Formula	Symmetry	Case	Functional	Remark	Isotropic ⁶⁹Ga hyperfine coupling a [MHz]	Axial ⁶⁹Ga hyperfine coupling b (A∥ = a + 2b) [MHz]
wurtzite gallium(III) nitride	-	In_{Ga}–Ca_{Ga}, charge +1, spin 1, about Cs symmetry, nucleus: Ga with 4 N at 1.93 to 1.96 Å, 1.96 Å from the atom with the most spin, mean of 2 alike	r2SCAN on HSE06 geometries	the isotropic part lacks core polarization; in a test radical the isotropic part was over 25% off the all-electron value	-44.8	1.27
cubic gallium(III) phosphide	-	V_{Ga}–Si_{Ga}, charge -1, spin 1/2, about C1 symmetry, nucleus: Ga with 4 P at 2.35 to 2.38 Å, 2.35 Å from the atom with the most spin	r2SCAN on HSE06 geometries	the isotropic part lacks core polarization; in a test radical the isotropic part was over 25% off the all-electron value	-39.7	1.95
β-gallia	C2/m	C_{O}, charge -1, spin 1/2, on the O site with 3 Ga at a mean 1.87 Å, about Cs symmetry, nucleus: Ga with 4 O at 1.84 to 1.85 Å, 3.36 Å from the atom with the most spin, mean of 2 alike	HSE	the isotropic part lacks core polarization	-6.59	0.24